formula & case & functional & remark & result \\
\hline
bare (110)-oriented molybdenum surface & O atom (bonded to H and S) of intact adsorbed MeSO3H, coverage 0.89 per nm² & RPBE ΔSCF on r²SCAN+rVV10 geometries & not checked against measurements; at best metastable, as a reacted form is lower & core-level O 1s binding-energy shift (relative to O bonded to H and S in gaseous MeSO3H, after adding the adsorbate-free surface's work function) -1.96 eV \\
a-HfO$_{2}$/ML-MoS$_{2}$ & O atom (bonded to 1 O at 1.46 Å and 3 Hf at 2.21 to 2.38 Å; 1.5 Å from the defect's centre; 2.7 Å into the amorphous HfO2 from the interface) at an O dangling bond (backed by two Hf) (charge +1; 1.8 Å into the amorphous HfO2 from the interface) in a stack & HSE06 ΔSCF on HSE06+D3(BJ) geometries & atoms' shifts narrowly missed their lab check; one small model of the interface & ΔE$_{B}$(O 1s) referenced to the average line position inside the a-HfO$_{2}$ layer without the defect 2.89 eV \\
O vacancy near the amorphous Al$_{2}$O$_{3}$/amorphous In$_{3}$GaZn$_{2}$O$_{8}$ interface & 4.2 Å into the amorphous Al2O3 from interface 2, at a site bonded to 3 Al & r2SCAN & one site in one model; one charge is only metastable; the same calculation in HSE06 missed its lab check & (+1/0) charge transition level above the VBM of amorphous In$_{3}$GaZn$_{2}$O$_{8}$ 2.52 eV \\
(10$\bar{1}$4)-oriented NiCl$_{2}$ surface & reaction NiBr* + Cl* + HBr(g) → NiBr2* + HCl(g) at a top Ni atom (originally bonded to 5 Cl), 1.44 nm² cell & HSE06-D3(BJ)//r²SCAN+rVV10 & not checked against measurements & energy of reaction for ligand uptake -0.18 eV \\